{"formula": "Ga2O3 with an amorphous structure", "case": "Ga atom (neighbours O at 1.82, 1.83, 1.89 and 1.93 Å; nearest metal Ga at 3.08 Å; 2.25 Å from the defect) at interstitial H (charge 0; as H on metal; nearest metals Ga at 1.8 Å, Ga at 2.2 Å, Ga at 2.6 Å, Ga at 2.8 Å and Ga at 3.4 Å)", "xc": "r2SCAN meta-GGA", "remark": "a learned potential made the glass; this method's Ga and In couplings were 30 to 70% too small in two measured radicals; the isotropic part lacks core polarization; this form is never the stable one in HSE06", "A_iso(⁶⁹Ga) [MHz]": -87.0, "⁶⁹Ga principal hyperfine coupling (smallest in magnitude) [MHz]": -83.0, "intermediate-magnitude principal value of the ⁶⁹Ga hyperfine tensor [MHz]": -86.0, "⁶⁹Ga hyperfine tensor eigenvalue of greatest magnitude [MHz]": -92.0}
{"formula": "hydroxylated (101) surface of α-cristobalite SiO2, 4.9 OH nm⁻², all single silanols", "case": "reaction O-H* + Si(nPr)Cl3 → O-SiCl3* + C3H8 (first ligand exchange), 1.63 nm² simulation cell", "xc": "transition-state theory on RPBE//r2SCAN+rVV10", "remark": "r2SCAN+rVV10 missed its lab check on barriers", "log rate (base 10, s⁻¹ per free site) with the gas at 1 Torr as the initial state, at 100 °C": -35.5, "log rate (base 10, s⁻¹ per free site) with the gas at 1 Torr as the initial state, at 200 °C": -28.2, "log rate (base 10, s⁻¹ per free site) with the gas at 1 Torr as the initial state, at 300 °C": -23.5, "log rate (base 10, s⁻¹ per free site) with the gas at 1 Torr as the initial state, at 400 °C": -20.1}